First-principles data

## zircon-type ZrSiO4
hybrid DFT (HSE06) results
theoretical direct gap E_g^dir: 6.73 eV
theoretical band gap including spin-orbit coupling: 6.45 eV
lab value: band gap 6.5 eV (body-centred tetragonal, approximate experimental value)

## V4Zn5 in I4/mmm
DFT (r2SCAN) results
compression modulus: 113 GPa

## Ge2Mo2O7 in C2/m
r2SCAN+U results
modulus of elasticity in shear: 56 GPa
Young's modulus (Y): 150 GPa

## CaGa2O4 in C2
DD-RSH-CAM with spin-orbit coupling results
theoretical DD-RSH-CAM E_g(min. direct) − E_g(fundamental): 0.00 eV